Q: What does r2SCAN+rVV10 give for tetragonal Sr3N8 [P4/mmm]?
A: The E_f is -0.53 eV atom⁻¹.